DFT results

otherwise H-covered Ge(001)-2×1, reaction SiH3CH3(g) → SiH3* + CH3* (dissociative adsorption) at the two atoms of one dimer (bare Ge and bare Ge), 2.56 nm² cell
functional: transition-state theory on HSE06-D3(BJ)//r2SCAN+rVV10 with a ωB97M-V cluster correction
remark: r2SCAN+rVV10 missed its lab check on barriers
decadic logarithm of the rate per available site in 1/s, from the gas phase over the barrier, at 1 Torr and 300 °C: -8.6
decadic logarithm of the rate per available site in 1/s, from the gas phase over the barrier, at 1 Torr and 400 °C: -7.1
decadic logarithm of the rate per available site in 1/s, from the gas phase over the barrier, at 1 Torr and 500 °C: -5.9
log10 of the rate constant in s⁻¹ from the adsorbed state at 300 °C: -2.6
log10 of the rate constant in s⁻¹ from the adsorbed state at 400 °C: -0.5
log10 of the rate constant in s⁻¹ from the adsorbed state at 500 °C: 1.1

SiBCN (amorphous, 8 at% H, model formula Si28B24N54C8H10), one H2O molecule
functional: PBE0-D3(BJ) on r2SCAN+rVV10 geometries
remark: not checked against measurements; the glass is a bond-switching model; for the intact gas, which may also react with the glass; may be too low, as a cell with no path isn't counted; in some cells what the saddle joins is unconfirmed, or the barrier is only a lower bound for its path, or a lower path may be missing, or the gas only turns or shifts at the saddle
median activation energy of permeability for 4 model cells (peak of the lowest-barrier path across the glass, gas-phase reference): 0.24 eV
migration barrier from the lowest-energy site to the highest saddle point on the most favorable path through the glass, median across 4 simulation cells: 1.43 eV

LiF(100), reaction Li* + F* + H2(g) → Li vacancy + LiH(g) + HF(g) at a top Li atom (originally bonded to 5 F), 1.18 nm² cell
functional: rev-vdW-DF2//r2SCAN+rVV10
remark: r2SCAN+rVV10 missed its lab check on which materials etch
total reaction energy per atom removed: 5.92 eV

NH2/NH3-terminated AlN(0001) (3:1, one ligand on every top Al) after HF adsorption at 1.0 nm⁻², removal of one surface atom as NH3(g), periodic surface cell, 1.00 nm² in area
functional: RPBE//r2SCAN+rVV10
remark: not checked against measurements; an upper bound; the polar slab has an unscreened field
ΔE_removal at the most favorable site found, with any ligands drawn from the surface: 0.02 eV

m-Hf0.5Zr0.5O2 (111) slab in vacuum (P21/c, 5 cation layers), alternating Hf/Zr layers, coverage of 3 HCl per 49 Å² surface cell on each side
functional: r2SCAN+rVV10
remark: not checked against measurements; sensitive to the arrangement of H
average Bader charge per cation in cation layer 1 from the higher-E_vac surface: 2.64 e
average Bader charge per cation in cation layer 2 from the higher-E_vac surface: 2.66 e
average Bader charge per cation in cation layer 3 from the higher-E_vac surface: 2.66 e
average Bader charge per cation in cation layer 4 from the higher-E_vac surface: 2.66 e
average Bader charge per cation in cation layer 5 from the higher-E_vac surface: 2.64 e

a 4-atom Ni cluster on monolayer WSe2, unreacted with the surface
functional: r2SCAN+rVV10
remark: this method missed its lab check; rests on an intact structure that is metastable against reacting with the surface; the flat form isn't level
energy of the heaped or upright form less the flat-lying form: -0.65 eV

anatase TiO2 co-doped with 1 Be and 2 Ta on Ti sites per 8 formula units, space group P1, fully optimized lattice, most stable atomic arrangement found, axes referred to ideal anatase with a ≤ b
functional: LDA
remark: the same calculation in PBEsol on the r2SCAN+rVV10 structure missed its lab check
high-frequency dielectric constant along a: 5.99
clamped-ion permittivity along the b axis: 6.11
high-frequency relative permittivity parallel to the c axis: 5.54

β-Ga2O3 [C2/m, no. 12], Mn replacing Ga, gallium site having 6 oxygen neighbours, mean distance 2.00 Å, excess of spin-up over spin-down worth 4 μB at charge 0 and 5 μB at charge -1
functional: HISS
remark: such values missed their lab check
reorganization energy in charge state 0, from the optimized geometry of charge state -1: 1.55 eV
Huang–Rhys factor in charge state 0, starting from the geometry of charge state -1: 29
effective harmonic phonon energy of the q = 0 potential energy curve in the 0/-1 configuration coordinate diagram: 49 meV
reorganization energy in charge state -1, from the optimized geometry of charge state 0: 1.62 eV
Huang–Rhys factor in charge state -1, starting from the geometry of charge state 0: 35
effective harmonic phonon energy of the q = -1 potential energy curve in the 0/-1 configuration coordinate diagram: 42 meV

Lu-doped wurtzite Ga0.75Sc0.25N with Lu on 8.33% of cation sites, stress-free, single Ga32Sc12Lu4N48 special quasirandom structure, collective polarization reversal through the hexagonal-BN-like intermediate
functional: r²SCAN
remark: not checked against measurements
ferroelectric switching barrier: 224.5 meV per formula unit
energy difference between the reversed and initial states at fixed dopant positions: 7.3 meV per formula unit
ferroelectric polarization P_s along c, half of the total reversal 2P_s: 114.6 μC/cm2

reaction of MoO2Cl2(g) with 3 SiH4(g) to give MoSi2(s), SiCl2(g), 4 H2(g) and 2 H2O(g)
functional: optB88-vdW//rev-vdW-DF2
remark: this method missed its lab check, putting depositions too far uphill
ΔE_rxn (electronic): -0.78 eV
free energy change of the reaction at 200 °C, 1 bar of each gas: -2.23 eV
free energy change of the reaction at 300 °C, 1 bar of each gas: -2.57 eV
free energy change of the reaction at 400 °C, 1 bar of each gas: -2.91 eV

pristine monoclinic HfO2(-111), surface Hf atom (bonded to 6 O, and to Br of the adsorbate; 1.1 Å below the adsorbate-free surface's top heavy atom) beside intact adsorbed HBr, surface coverage 0.76 nm⁻²
functional: r2SCAN ΔSCF on r2SCAN+rVV10 geometries
remark: its lab check passed, but had no case like this; its calibration, in a metal, may not carry over; at best metastable, as a reacted form is lower; less sure for a transition metal in a compound
Hf 4f7/2 BE (vs. E_vac of the adsorbate-free surface, one-point calibration to experiment): 21.85 eV

InGaZnO4 [P2/m], N on O's site next to Sn on Ga's site, Ga and Zn ordered in rows, charge +1, spin 1/2, on the O site with 2 Ga and 2 Zn at a mean 2.03 Å, about C1 symmetry, nucleus: In with 6 O at 2.13 to 2.25 Å, 3.31 Å from the atom with the most spin
functional: HSE06
remark: the isotropic part lacks core polarization
¹¹⁵In isotropic hyperfine constant: -19.9 MHz
axial hyperfine parameter b for indium-115 (with A∥ = a + 2b): -0.28 MHz

the aqueous cleavage of the Si-Ge bond of SiH(GeH3)(SiH3)-GeH3 (a cluster model of SiGe) by F⁻, 3 further explicit waters, etchant at 1 mol/L, associative path
functional: LC-ωPBE-D3(BJ)/SMD//B3LYP-D4
remark: this method missed its lab check; the change with temperature is unreliable; ωB97M-V's barriers for Ge and SiGe are far above those from measured etch rates
per-bond log10 TST rate (rate in s⁻¹) for 1 M etchant at T = 80 °C: -5.7

InP, Li replacing In, μ_i = μ_i(pure element) for every species
functional: HSE06
remark: not checked against measurements
midgap formation energy: 1.27 eV
lowest-formation-energy charge state at midgap: -2 e
formation energy (charge -1, Fermi level at VBM): 2.33 eV
formation energy (charge -2, Fermi level at VBM): 2.69 eV

oxygen vacancy complexed with 2 H in the vicinity of the interface of amorphous Al2O3 with bixbyite-type In2O3(001), depth in a-Al2O3 = 0.1 Å, relative to interface 1
functional: HSE06
remark: one site in one model
M_tot (spin) for charge state 0: 0.00 Bohr magnetons

clean (100) surface of copper, surface Cu atom (bonded to 8 Cu, and to Cl of the adsorbate; level with the adsorbate-free surface's top heavy atom; one of 4 alike) beside reacted MoO2Cl2 (split into ClMoO2 (on Cu) and Cl (on Cu)), surface coverage 0.99 nm⁻²
functional: r2SCAN on r2SCAN+rVV10 geometries
remark: other products may be lower
ground-state QTAIM charge of Cu: 0.14 e
q_Bader(Cu) with the core hole (hole charge included): 0.62 e

α-cristobalite SiO2(101) surface with 4.9 single silanol groups per nm², surface O atom (bonded to Si, and to Zr of the adsorbate; 0.3 Å below the adsorbate-free surface's top heavy atom) beside the adsorbed product of the step O-ZrCl3* + H2O → O-ZrCl2(OH)* + HCl (earlier: ZrCl4 binds at O-H and loses Cl as HCl), surface coverage 0.61 nm⁻²
functional: PBEsol ΔSCF on r2SCAN+rVV10 geometries
remark: its lab check passed, but had no case like this; the product may have lower forms
O 1s BE (vs. E_vac of the adsorbate-free surface, one-point calibration to experiment): 536.99 eV
binding energy offset of the oxygen 1s photoemission peak from the substrate's own peak: -0.96 eV

the reaction SiH4* + Cl* → SiH3* + HCl* on Ni/Si-terminated NiSi(010) (axes b < a < c)
functional: harmonic transition-state theory on RPBE//rev-vdW-DF2
remark: a pose with a barely broken bond is lower
log10(k_rev/s⁻¹) at 300 °C, per site at unit coverages: 9.5

RuO4 adsorbed on Ru(0001) precovered with 11.8 H per nm², 1.02 nm² cell
functional: rev-vdW-DF2
remark: this method missed its lab check on clean surfaces; it may split as it lands
E_ad (negative = bound): -3.41 eV

second transition state in the aqueous cleavage of the Zn-O bond of Zn(OH)(H2O)2-OIn(OH)2(H2O) (a cluster model of an oxide of In, Ga, Zn or Sn, such as IGZO or ITO) by oxalic acid, 3 further explicit waters, etchant at 1 mol/L, a path on which the metal first binds the new group; at this point: Zn-O forms
functional: ωB97M-V/SMD//B3LYP-D4
remark: the vibrations don't confirm a saddle
WBI of the Zn–O bond to the leaving group: 0.18
IAO partial charge of the central Zn: 1.57 e
IAO partial charge of the leaving oxygen atom: -1.01 e

(0001) face of bare cobalt, ordered monolayer of the amine C6H7N (R-NH2 → RNH2*, R = phenyl), molecular coverage 4.76 nm⁻², 2 per periodic cell
functional: BEEF-vdW on rev-vdW-DF2 geometries
remark: not checked against measurements; uncertain by about 0.2 μB
adsorption-induced change in the spin magnetic moment of the ferromagnetic slab: -0.2 μB per molecule

Li–K pair (neutral atoms, isolated), lowest-energy state found, zero impact parameter, as a function of c.m. collision energy
functional: scalar-relativistic ωB97M-V
remark: not checked against measurements
internuclear separation at closest approach for E = 1 eV: 1.990 Å
internuclear separation at closest approach for E = 3 eV: 1.625 Å
internuclear separation at closest approach for E = 10 eV: 1.257 Å
internuclear separation at closest approach for E = 30 eV: 0.964 Å
internuclear separation at closest approach for E = 100 eV: 0.639 Å
internuclear separation at closest approach for E = 300 eV: 0.4177 Å

layered hexagonal AlN doped with 4.17 cat% Yb, held flat, unstressed, disorder represented by a single Al46Yb2N48 quasirandom cell
functional: HSE06 on r2SCAN+rVV10 geometries
remark: this method missed its lab check; 4f levels left out
calculated band gap E_g (counting any defect levels): 4.47 eV

R3m-phase InGaZnO4 doped on the Ga site at Sn/(Sn + Ga) = 25 at.% (3.1×10²¹ Sn atoms/cm³), crystal with separate Ga and Zn layers, neutral dopants in a periodic supercell, undoped r2SCAN lattice parameters, without SOC
functional: LAK on r2SCAN geometries
remark: the same calculation in HSE06 missed its lab check
optical band gap widening of the undoped host with the same number of electrons in the rigid-band model: 1.960 eV
rigid-band conductivity effective mass of the pure host at the same free-electron density: 0.646 m0
unscreened Drude plasma frequency of the pure host with equivalent rigid-band electron doping: 2.56 eV